{"formula": "Ta2O5 (amorphous)", "case": "reaction Ta-O + H2 → Ta-H + H-O of one molecule with one Ta-O bond, at one 1.98 Å bond picked for a low transition state and for a low product, with the attacked Ta bonded to 5 O, and the leaving O to 2 Ta at an angle of 105° to the bond, in the product", "xc": "r²SCAN+rVV10", "remark": "a learned potential made the glass; other bonds change too; reducing the cations instead may be far more favourable; the attacked bond doesn't fully break", "atoms-in-molecules (AIM) charge on the Ta undergoing attack [e]": 2.87, "Bader charge of the leaving oxygen [e]": -1.31, "net atomic charge of the molecule's attacking H from Bader analysis [e]": -0.51, "net atomic charge of the transferred H from Bader analysis [e]": 0.68}